monoclinic Ba₂IrCuS₅O [Cm] / PBEsol / formation energy -1.02 eV per atom
orthorhombic NbVMo₂B₄ [Amm2] / PBEsol / density of states within about 0.2 eV of the Fermi level 0.438 states/eV per atom / shear modulus (Hill average) 213.2 GPa / Young's modulus (Hill average) 518.6 GPa / Poisson's ratio (Hill average) 0.216 / longitudinal speed of sound in a polycrystal 8.700 km/s / transverse speed of sound in a polycrystal 5.236 km/s
orthorhombic TaTe₅ [Cmcm], neutral Ta-on-Te antisite defect (Ta(Te)) (2-fold site), 36 atoms per supercell / r2SCAN+D3(BJ) / mean outward shift of the defect site's first shell of neighbours -0.094 Å / largest shift of a host atom 0.597 Å
tetragonal Hf₅Fe₄Cu(101) [P4/mmm], 9.1 Å thick film / HSE06 / work function 3.84 eV
B1 cadmium sulphide, substitutional Cr impurity at the Cd site (Cr(Cd)), 1 in every 27 substituted / BLYP (remark: doubtful: it includes the strain energy of another functional's geometry) / substitution energy -0.54 eV
cubic LaAg₅ [F4̄3m], neutral N at an interstitial site (Nᵢ), 24 atoms per supercell / LDA / density of states within about 0.4 eV of the Fermi level 0.455 states/eV per atom
orthorhombic Zr₃S [Cmcm], substitutional Cl impurity at the S site (Cl(S)), 1 in every 6 substituted / r²SCAN / density of states within about 0.4 eV of the Fermi level 0.663 states/eV per atom
tetragonal SrRhSn(100) [P4/nmm], 9.0 Å thick film / r2SCAN+SOC (remark: doubtful: it includes the strain energy of another functional's geometry) / surface energy 0.71 J/m²
tetragonal TaIrCo₆ [P4/mmm], neutral Co vacancy (V(Co)) (next to 8 Co and 4 Ir), 32-atom supercell, elemental reference states / PBEsol / formation energy 2.15 eV
tetragonal Rh₄Co₅(110) [I4/mmm], 10.8 Å thick film / PBEsol / surface energy 2.60 J/m²
tetragonal LaAgCuGe₂(100) [I4̄m2], 6.4 Å thick film / PBEsol / work function 3.97 eV
monoclinic ScCu₄In₃O₈ [P2/m], substitutional P impurity at the O site (P(O)) (site 2 of 4), 1 in every 16 substituted / r²SCAN / net spin moment of the cell 1 μB / largest spin moment on one atom 0.186 μB
tetragonal V₂CoPd [P4/mmm] / LDA / density of states within about 0.2 eV of the Fermi level 1.184 states/eV per atom / mean Fermi velocity 3.065 10⁵ m/s
Na2ZnO2 [P21/c], neutral O interstitial, 40-atom cell, from the pure elements / r2SCAN+rVV10 / formation energy 0.42 eV
Pd₂AsTe, (11-20) film, t ≈ 8 Å, outermost Te atoms replaced with S / HSE12s (remark: doubtful) / density of states within about 0.2 eV of the Fermi level 0.322 states/eV per atom
orthorhombic Al₂BP₃(100) [Imm2], 9.0 Å thick film / HSE12s / ionization energy 6.04 eV
orthorhombic LaYSi₂ [Amm2] / PBEsol / longitudinal speed of sound in a polycrystal 5.462 km/s / transverse speed of sound in a polycrystal 3.256 km/s / elastic Debye temperature 377.1 K
Ir₂O₂F₃, (001) film, slab thickness of about 11 Å, surface indexed in the ordered cell / HSE06 / work function 6.36 eV
cubic Hf₂CuGa [Fm3̄m], substitutional Co impurity at the Cu site (Co(Cu)), 25% Co doping / HSE06 (remark: doubtful: the cells may differ in a second way, such as a distortion that only some of them made, so their differences needn't come from the stated change) / density of states within about 0.4 eV of the Fermi level 0.403 states/eV per atom
tetragonal AuAg₂S₂(101) [I4/mmm], 7.2 Å thick film / SCAN+rVV10 / work function 5.70 eV
MgC2 [P42/mnm], Ta substituting for Mg, 1 in 16 / HSE06 (remark: doubtful: the result may have an error that comes from the set-up or the analysis) / largest spin moment on one atom 0.400 μB
orthorhombic Rb₂PdCl₃I(110) [Amm2], 4.1 Å thick film / r2SCAN+rVV10 / surface energy 0.21 J/m²
orthorhombic ZrPdSi [Pnma], substitutional Ta impurity at the Zr site (Ta(Zr)), 1 in every 8 substituted / r²SCAN / substitution energy 1.33 eV
orthorhombic SrCa₂Ir(001) [Cmcm], 18.4 Å thick film / PBEsol / density of states within about 0.2 eV of the Fermi level 0.488 states/eV per atom